| Formula | Symmetry | Functional | Result |
|---|---|---|---|
| TlCu(CO3)(OH) | P63/m | r²SCAN+U | modulus of rigidity (G) 17 GPa; Young modulus 43 GPa |
| monoclinic Ba3P6Si4 | #11 | HSE06 | calculated E_g 1.08 eV |
| orthorhombic Al4C4Si (001) surface | #62 | r²SCAN | surface energy γ 1.95 J/m2 |
| KCu2Cl3 | Immm | r²SCAN+rVV10 | net spin moment 0.00 Bohr magnetons per atom |